Calculated properties

Crystal	Space group	System	Theory	Remark	Result
monoclinic Ni5Al2Ge	C2/m, monoclinic	Cu dopant on an Al site (Cu_Al), 1 in 8	PBEsol	doubtful: the average over energy may be far from the value at the Fermi level itself, and can even change the other way	density of states within about 0.4 eV of the Fermi level 0.608 states/eV per atom
hexagonal NbMoSe2Te2	P-6m2, hexagonal	-	r2SCAN	-	density of states within about 0.4 eV of the Fermi level 0.600 states/eV per atom
trigonal Ba3Sn8Bi	P3m1, trigonal	Pb dopant on a Sn site (Pb_Sn) (next to 6 Sn), 12.5% Pb	r2SCAN	-	density of states within about 0.4 eV of the Fermi level 0.461 states/eV per atom
Ba2LaHfO6	C2/m	neutral Hf-on-Ba antisite, 30-atom cell	BEEF-vdW	-	density of states within about 0.4 eV of the Fermi level 0.663 states/eV per atom
rhombohedral NbSn2S6	R-3, rhombohedral	neutral antisite Sn on the Nb sublattice (Sn_Nb), 36-atom cell	HSE06+D3(BJ)	-	density of states within about 0.4 eV of the Fermi level 0.201 states/eV per atom
tetragonal Ca2MgPd4Sb3	P-4m2, tetragonal	Sr dopant on a Ca site (Sr_Ca), 1 in 8	optB88-vdW	-	density of states within about 0.4 eV of the Fermi level 0.476 states/eV per atom
triclinic La3Ag3In	P-1, triclinic	neutral B in an interstitial position (B_i), 28-atom cell	HSE06	-	density of states within about 0.4 eV of the Fermi level 0.752 states/eV per atom
tetragonal HfNi2Si2	I4/mmm, tetragonal	Zn dopant on a Si site (Zn_Si), 1 in 10	HSE06	-	density of states within about 0.4 eV of the Fermi level 0.414 states/eV per atom
orthorhombic La2RhCo3As4	C222, orthorhombic	Ru dopant on a Co site (Ru_Co) (5-fold site), 1 in 9	PBEsol	-	density of states within about 0.4 eV of the Fermi level 0.636 states/eV per atom; spin polarisation near the Fermi level 3.80 %; net spin moment of the cell 2.579 μB; largest spin moment on one atom 0.779 μB
monoclinic Y5Ir3	Cc, monoclinic	neutral vacant Ir site (Va_Ir) (10-fold site), 32-atom cell	r²SCAN+SOC	-	density of states within about 0.4 eV of the Fermi level 0.703 states/eV per atom
TaNbMoP3	P3m1	W substituting for Ta, 1 in 4	N12-SX	-	density of states within about 0.4 eV of the Fermi level 0.306 states/eV per atom
tetragonal Zr3RuRh2	P4/mmm, tetragonal	Mn dopant on a Ru site (Mn_Ru), 1 in 4	HSEsol	-	density of states within about 0.4 eV of the Fermi level 0.573 states/eV per atom
cubic TiVWMn	F-43m, cubic	Li dopant on a Mn site (Li_Mn), 1 in 8	r2SCAN	-	density of states within about 0.4 eV of the Fermi level 1.141 states/eV per atom
A15 Nb3Sn	Pm-3n	As substituting for Nb, 1 in 24	HSEsol	-	density of states within about 0.4 eV of the Fermi level 0.673 states/eV per atom
tetragonal dicobalt boride	I4/mcm, tetragonal	Hf dopant on a Co site (Hf_Co), 1 in 16	r2SCAN	-	density of states within about 0.4 eV of the Fermi level 0.631 states/eV per atom; spin polarisation near the Fermi level -51.16 %; net spin moment of the cell 17.02 μB; largest spin moment on one atom 1.632 μB
hexagonal WMo2C3	P-62m, hexagonal	-	TM	-	density of states within about 0.4 eV of the Fermi level 0.207 states/eV per atom